{"compound": "ZrCl4", "space_group": "P2/c", "system": "+2.4% uniaxial strain along [100]", "method": "HSE06@PBE", "computed electronic band gap [eV]": 5.16}